Calculated properties

Compound & Space group & Case & Functional & Result \\
\hline
orthorhombic Br1 Cl2 Li2 Rb1 & No. 71 & -1.6% uniaxial strain along [010] & HSE06 & longest distance from Rb to its first shell of neighbours 3.505 Å \\
orthorhombic Rb1 Te1 & No. 55 & +1.6% uniaxial strain along [100] & PBEsol & longest distance from Rb to its first shell of neighbours 3.937 Å; mean transverse strain -0.319 % \\